compound, symmetry, system, theory, remark, result
isolated Ag adatom on Mg(0001), -, -, r2SCAN+rVV10, -, "shortest distance to an Mg atom at the most stable adsorption site 2.67 Å; height h at the preferred adsorption site, above the top atom of the clean surface 1.76 Å; Hirshfeld spin moment (absolute value) of the adsorbed atom at its global-minimum adsorption site 0.00 μ_B; E_hcp − E_fcc -0.004 eV"
dititanium nitride, "P42/mnm, #136", "V_N–P complex, P next to 6 Ti", r2SCAN, -, ħω_min of the three P normal modes (frozen host) 49 meV; energy quantum of the second-highest of the three localised phosphorus vibrations with the host held fixed 60 meV; energy of the highest of the three local vibrational modes of P in a frozen host lattice 62 meV
shorted metal-ferroelectric-metal structure of Pca2_1 Hf0.5Zr0.5O2(001) with W(110) as top and bottom electrodes, -, "8 cation planes thick, ordered alloy, bcc W strained to fit the film, abrupt single-domain model, polarization counted from cubic fluorite, with Al in place of all the outermost cations and 1/2 O removed for each outermost cation at its top interface, polarized toward the top interface", r2SCAN+rVV10, the same calculation in HSE06 missed its lab check, electron barrier height for polarization directed toward the interface 1.62 eV
InAlP2, P-4m2, F on P's site, HSE06, -, "nearest-neighbour F–Al distance, charge state +2 1.77 Å; off-center displacement of F (charge state +2) 0.76 Å; nearest-neighbour F–Al distance, charge state 0 1.90 Å; off-center displacement of F (charge state 0) 1.18 Å; nearest-neighbour F–Al distance, charge state -2 1.70 Å; off-center displacement of F (charge state -2) 1.14 Å"
"thermal ALD of TiSi2 on Si-terminated C49-TiSi2(021) (axes a < c < b) using TiBr4, SiCl4 and H2 dosed in that order", -, "doses: 10 Pa for 2 s then 100 Pa for 10 s then 100 Pa for 10 s, with 5 s purges", a mean-field microkinetic model on optB88-vdW//rev-vdW-DF2 (worse than guessing on published processes), "this model missed its lab check; no growth of TiSi2; that may be false, as this functional puts deposition too far uphill", net Si growth per cycle at 100 °C 0.00 atoms/nm²; net Ti growth per cycle at 100 °C 0.00 atoms/nm²; net Si growth per cycle at 200 °C 0.00 atoms/nm²; net Ti growth per cycle at 200 °C 0.00 atoms/nm²; net Si growth per cycle at 300 °C 0.00 atoms/nm²; net Ti growth per cycle at 300 °C 0.00 atoms/nm²
(10-10) face of AlN whose topmost Al atoms each carry one NH2 and whose topmost N atoms each carry one H, -, "band of the rock of NH2 bonded to Al (mixed with the wag of NH2 bonded to Al; the lower in wavenumber of 2 such; one mode per cell) at the reacting site after the step N-H* + Hf(NMe2)4 → N-Hf(NMe2)3* + HNMe2, 0.9 nm² cell", rev-vdW-DF2, "the product may have lower forms; less sure, as it couples to atoms that were held", harmonic frequency 647 cm^-1
"bare Si(111), with adatoms and rest atoms (2×2)", -, "surface Si atom (bonded to 3 Si, and to C of the adsorbate; 0.1 Å above the adsorbate-free surface's top heavy atom) beside reacted CO (inserted into a surface Si-Si bond), coverage 0.65 per nm²", r2SCAN on r2SCAN+rVV10 geometries, the real surface's full reconstruction is left out; other products may be lower, "Si Bader charge (ground state) 0.54 e; final-state partial charge on Si from Bader analysis, including the charge of the core hole -0.42 e"
a-Ga-Zn-O (cation ratio Ga:Zn = 2:1), -, "O atom (bonded to 3 Ga; 3.39 Å from the defect) at interstitial H (charge -1; as H on metal; nearest metals Ga at 1.5 Å, Ga at 2.6 Å, Ga at 2.8 Å, Ga at 3.1 Å and Zn at 3.1 Å)", r2SCAN, such values missed their lab check; a learned potential made the glass; usually not the lowest form at this charge; includes a lasting rearrangement of the glass, ¹⁷O quadrupolar coupling constant C_Q 4.98 MHz; ηQ 0.37
Al1 Mo3, "Pm-3n, #223", -, r2SCAN, not checked against measurements, bulk ballistic conductance per unit area along [110] at room temperature 0.497 ×10¹⁵ S/m²
CH2CH2OH adsorbed on Ru(0001) precovered with 0.6 cymene per nm², -, "1.59 nm² cell, cymene: p-cymene", rev-vdW-DF2, -, "shortest adsorbate-to-substrate C–Ru bond distance 2.16 Å; shortest adsorbate-to-substrate O–Ru bond distance 2.23 Å; r_max(C–H), adsorbate-internal bonds 1.11 Å; C–C bond distance in the adsorbate 1.51 Å; C-O bond length of the adsorbed species 1.47 Å; O-H bond length of the adsorbed species 0.98 Å"
O-site F dopant in amorphous InGaZnO (In/Ga/Zn = 1/3/6), -, "at an O site originally bonded to Zn at 1.93 Å, Zn at 1.98 Å, Zn at 2.00 Å, Zn at 2.11 Å", HSE06, a learned potential made the glass; not checked against measurements; one site in one model, "Fermi level, counted upwards from the conduction band minimum, at which the ion takes two electrons and parts into a neutral O vacancy and a distant ion (charge +1) 0.49 eV"
gaseous MnCl(CO)2, -, name: dicarbonylchloromanganese, binary-encounter-Bethe (BEB) theory on G0W0 levels//ωB97X-D3(BJ), not checked against measurements, Maxwellian EII rate coefficient at kT_e = 2 eV 5e-16 m³/s; Maxwellian EII rate coefficient at kT_e = 3 eV 3.2e-15 m³/s; Maxwellian EII rate coefficient at kT_e = 5 eV 1.8e-14 m³/s; Maxwellian EII rate coefficient at kT_e = 10 eV 8.9e-14 m³/s
gaseous ICN, -, name: cyanogen iodide, G0W0@ωB97X-D3(BJ)//ωB97X-D3(BJ), not checked against measurements, "IE of occupied level 5, numbered from the top with degenerate levels merged 24.0 eV; IE of occupied level 6, numbered from the top with degenerate levels merged 28.7 eV"
monoclinic hafnium(IV) oxide, "P21/c, #14", "Nb–C defect pair (NbHf–CO), charge -2, spin 1/2, on the O site with 4 Hf at a mean 2.20 Å, about C1 symmetry, nucleus: C with 1 Nb at 1.99 Å and 3 Hf at 2.15 to 2.20 Å, part of the defect, 1.99 Å from the atom with the most spin", HSE06, -, isotropic ¹³C hyperfine coupling constant -13.1 MHz; ¹³C anisotropic hyperfine parameter b (A∥ = a + 2b) -2.99 MHz; Voronoi spin population of the atom 0.000 electrons; atomic s spin population ρs (PAW sphere) -0.002 electrons; l = 1 component of the spin population in the atom's PAW sphere -0.011 electrons
the reaction SiH4* → SiH3* + H* on Ni/Si-terminated NiSi(111) precovered with 0.6 iPr-dad per nm², -, "1.54 nm² cell, iPr-dad: 1,4-diisopropyl-1,4-diazabutadiene", harmonic transition-state theory on RPBE//rev-vdW-DF2, "the reactant is unbound in this method, so this means little", log10 kf(200 °C) in s⁻¹ 7.7; log10 kf(300 °C) in s⁻¹ 8.2; log10 kf(400 °C) in s⁻¹ 8.5
a-Ga-Zn-O (cation ratio Ga:Zn = 1:1), -, "O atom (bonded to 2 Ga and 1 Zn; 2.90 Å from the defect) at an O vacancy (charge +2; the missing O was bonded to 2 Ga and 1 Zn; nearest metals Zn at 2.0 Å, Ga at 2.2 Å, Ga at 2.9 Å, Zn at 3.3 Å and Ga at 3.5 Å)", HSE06 on r2SCAN geometries, such values missed their lab check; a learned potential made the glass, ¹⁷O quadrupolar coupling constant C_Q 5.33 MHz
"S-covered TiN(100) at a coverage of 2.8 S atoms/nm², starting from the clean surface", -, "reaction H2S(g) → S(surface) + H2(g), 0.71 nm² cell", rev-vdW-DF2//r2SCAN+rVV10, "not checked against measurements; a rebuilt layer, which a real surface needn't reach", mean reaction energy between zero coverage and this coverage -0.57 eV
"shorted parallel-plate capacitor made of (0001)-oriented WZ AlN and (001)-oriented, nickel-terminated NiSi2 electrodes", -, "8 cation planes thick, fluorite-type NiSi2 strained to fit the film, abrupt single-domain model, polarized from bottom to top, with one N vacancy in the outermost layer at the top interface, one per 75 Å², neutral cell", LDA on r2SCAN+rVV10 geometries, not checked against measurements; an electrode reconstructed, "ΔE_vac (ref. N2, 0 K, uncorrected) 3.61 eV"
gaseous CaMe, -, name: methylcalcium, G0W0@ωB97X-D3(BJ)//ωB97X-D3(BJ), not checked against measurements, "IE of occupied level 1, numbered from the top with degenerate levels merged 5.8 eV; IE of occupied level 2, numbered from the top with degenerate levels merged 8.1 eV; IE of occupied level 3, numbered from the top with degenerate levels merged 8.4 eV; IE of occupied level 4, numbered from the top with degenerate levels merged 12.3 eV; IE of occupied level 5, numbered from the top with degenerate levels merged 20.2 eV"
ligand-exchange pathway from TaBr5 + SiH2I2 to TaBr4I + SiH2BrI in the gas phase, -, -, ωB97M-V//ωB97X-D3(BJ), not checked against measurements, heat of reaction ΔH at 298 K 2.1 kJ mol⁻¹; ΔGr at 1 bar and 100 °C -3.0 kJ mol⁻¹; ΔGr at 1 bar and 200 °C -4.3 kJ mol⁻¹; ΔGr at 1 bar and 300 °C -5.6 kJ mol⁻¹; ΔGr at 1 bar and 400 °C -6.8 kJ mol⁻¹
A-lanthanum sesquioxide, -, "Zr–Al defect pair (ZrLa–AlLa), charge +1, C1 but nearly Cs symmetry, local vibrational mode: the 2nd highest of 4 found about its light atoms", PBEsol at r2SCAN's lattice, "its lab check passed, but had no case like this", harmonic vibrational frequency 671 cm^-1
the gas-phase ion-pair formation e⁻ + Ni(CO)3(NH3) → Ni(CO)3⁻ + NH3⁺ + e⁻, -, -, CCSD(T)//ωB97X-D3(BJ), not checked against measurements; some of this molecule's thresholds have a large triples correction, thermodynamic threshold (T = 0 K) 9.88 eV
Al3 Hf1, "I4/mmm, #139", "freestanding [100]-oriented nanowire, 1.15 nm in diameter,, D022 structure, 24 atoms per repeat, as Al18Hf6", r2SCAN, -, fraction of bulk bonds broken in the ideal cut (bond cutoff 3.33 Å) 26 %; share of atoms with fewer nearest neighbours than in the bulk (ideal cut) 75 %
β-ZrF4(100) plus one ZrF4 formula unit, -, "ligand transfer F* + AlCl3 → Cl* + AlFCl2, which hands Cl to the added Zr atom (originally bonded to 6 F), 1.54 nm² cell", rev-vdW-DF2//r2SCAN+rVV10, r2SCAN+rVV10 missed its lab check on barriers; a lower path may exist, "activation barrier relative to the adsorbed state 0.78 eV; TS energy relative to separated reactants -0.74 eV; ETS − E_products(ads) 0.17 eV; maximum energy climb along the path through desorption, from any state to a later one 1.55 eV"